Crystal & Space group & Theory & Result \\
\hline
Ca5AuZn4 intermetallic & P4/mmm & r2SCAN meta-GGA & states at the Fermi level per eV per atom of its element (Ca 3d) 0.63; states at the Fermi level per eV per atom of its element (Au 5d) 0.044; states at the Fermi level per eV per atom of its element (Zn 3d) 0.005 \\
Sr2Cu4AlGe3 & P-4m2 & r2SCAN meta-GGA & states at the Fermi level per eV per atom of its element (Sr 4d) 0.42; states at the Fermi level per eV per atom of its element (Cu 3d) 0.15; states at the Fermi level per eV per atom of its element (Al 3p) 0.43; states at the Fermi level per eV per atom of its element (Ge 4s) 0.042; states at the Fermi level per eV per atom of its element (Ge 4p) 0.54 \\
Pt6AuZn & P4/mmm & r2SCAN meta-GGA & states at the Fermi level per eV per atom of its element (Pt 5d) 0.92; states at the Fermi level per eV per atom of its element (Au 5d) 0.22; states at the Fermi level per eV per atom of its element (Zn 3d) 0.010 \\
Mg6GaSn5 intermetallic & P2/m & r2SCAN meta-GGA & states at the Fermi level per eV per atom of its element (Ga 4s) 0.089; states at the Fermi level per eV per atom of its element (Ga 4p) 0.48; states at the Fermi level per eV per atom of its element (Sn 5s) 0.070; states at the Fermi level per eV per atom of its element (Sn 5p) 0.44 \\
As3Se4 & C2/m & r2SCAN+rVV10 & states at the Fermi level per eV per atom of its element (As 4s) 0.010; states at the Fermi level per eV per atom of its element (As 4p) 0.33; states at the Fermi level per eV per atom of its element (Se 4p) 0.12 \\
Ir3Cu intermetallic & R-3m & r2SCAN meta-GGA & states at the Fermi level per eV per atom of its element (Ir 5d) 0.80; states at the Fermi level per eV per atom of its element (Cu 3d) 0.20 \\
Nb2GeSiSb2 & P-4m2 & r2SCAN meta-GGA & states at the Fermi level per eV per atom of its element (Nb 4d) 0.38; states at the Fermi level per eV per atom of its element (Ge 4s) 0.005; states at the Fermi level per eV per atom of its element (Ge 4p) 0.039; states at the Fermi level per eV per atom of its element (Si 3p) 0.042; states at the Fermi level per eV per atom of its element (Sb 5s) 0.007; states at the Fermi level per eV per atom of its element (Sb 5p) 0.071 \\
CaNbRu & P4/nmm & r2SCAN meta-GGA & states at the Fermi level per eV per atom of its element (Ca 3d) 0.41; states at the Fermi level per eV per atom of its element (Nb 4d) 0.97; states at the Fermi level per eV per atom of its element (Ru 4d) 0.47 \\
barium scandium zirconium oxide Ba3Sc2ZrO9 & P-3m1 & r2SCAN meta-GGA & states at the Fermi level per eV per atom of its element (Ba 5d) 0.046; states at the Fermi level per eV per atom of its element (Sc 3d) 0.031; states at the Fermi level per eV per atom of its element (Zr 4d) 0.026; states at the Fermi level per eV per atom of its element (O 2p) 0.75 \\
lanthanum ruthenium boride LaRuB2 & Cmcm & r2SCAN meta-GGA & states at the Fermi level per eV per atom of its element (La 5d) 0.43; states at the Fermi level per eV per atom of its element (La 4f) 0.088; states at the Fermi level per eV per atom of its element (Ru 4d) 0.74; states at the Fermi level per eV per atom of its element (B 2p) 0.13 \\
yttrium scandium germanide Y3Sc2Ge3 & P6_3/mcm & r2SCAN meta-GGA & states at the Fermi level per eV per atom of its element (Y 4d) 0.52; states at the Fermi level per eV per atom of its element (Sc 3d) 0.92; states at the Fermi level per eV per atom of its element (Ge 4s) 0.006; states at the Fermi level per eV per atom of its element (Ge 4p) 0.066 \\
Sc2NiZn3 intermetallic & R-3m & r2SCAN meta-GGA & states at the Fermi level per eV per atom of its element (Sc 3d) 0.98; states at the Fermi level per eV per atom of its element (Ni 3d) 0.57; states at the Fermi level per eV per atom of its element (Zn 3d) 0.016 \\
Hf4C2SbP & P-6m2 & r2SCAN meta-GGA & states at the Fermi level per eV per atom of its element (Hf 5d) 0.54; states at the Fermi level per eV per atom of its element (C 2p) 0.14; states at the Fermi level per eV per atom of its element (Sb 5s) 0.046; states at the Fermi level per eV per atom of its element (Sb 5p) 1.00; states at the Fermi level per eV per atom of its element (P 3p) 0.15 \\
palladium platinum silver boride Pd2PtAgB & P4/mmm & r2SCAN meta-GGA & states at the Fermi level per eV per atom of its element (Pd 4d) 0.085; states at the Fermi level per eV per atom of its element (Pt 5d) 0.076; states at the Fermi level per eV per atom of its element (Ag 4d) 0.011; states at the Fermi level per eV per atom of its element (B 2p) 0.089 \\
Au3Cd intermetallic & Pm-3m & r2SCAN meta-GGA & states at the Fermi level per eV per atom of its element (Au 5d) 0.086; states at the Fermi level per eV per atom of its element (Cd 4d) 0.005 \\
Cs3Cu2MnBr8 & P-3m1 & r2SCAN+U+rVV10 & states at the Fermi level per eV per atom of its element (Cu 3d) 1.42; states at the Fermi level per eV per atom of its element (Mn 3d) 0.18; states at the Fermi level per eV per atom of its element (Br 4p) 0.30 \\